DFT results

Calculations on K$_2$PtSeS (Pmmm) (-0.8% (001) biaxial strain) with GLLB-SC yield a computed smallest valence-to-conduction band gap at the same k-point of 2.623 eV.